| formula | system | theory | remark | result |
|---|---|---|---|---|
| Co thermal ALD on Co(0001) with Co(CH2CHCH2)(CO)3 as the precursor and HCOOH as the co-reactant | doses: 10 Pa for 2 s then 100 Pa for 10 s, with 5 s purges | a mean-field microkinetic model on optB88-vdW//rev-vdW-DF2 (worse than guessing on published processes) | this model missed its lab check; the model has no sink for the precursor's carbon, so any that stays limits growth; saturation is unsure, as dense layers rebuild the surface; no growth of Co, with solid C favoured; that may be false, as this functional puts deposition too far uphill | net GPC (Co, 100 °C) 0.00 atoms/nm²; net GPC (Co, 200 °C) 0.035 atoms/nm² |
| thermal ALD of CoSi2 on Si-terminated CoSi2(111) from Co(tmeda)Cl2, then SiH2I2 | doses: 10 Pa for 2 s then 100 Pa for 10 s, with 5 s purges, tmeda: tetramethylethylenediamine | a mean-field microkinetic model on optB88-vdW//rev-vdW-DF2 (worse than guessing on published processes) | this model missed its lab check; growth from the precursor alone may be false; the precursor already loosens a ligand as it lands; the model has no sink for the precursor's carbon, so any that stays limits growth; some by-products' volatility is assumed; saturation is unsure, as dense layers rebuild the surface; no growth of CoSi2; that may be false, as this functional puts deposition too far uphill; not yet steady | net GPC (Co, 200 °C) 0.0050 atoms/nm²; net GPC (Si, 200 °C) 0.00 atoms/nm² |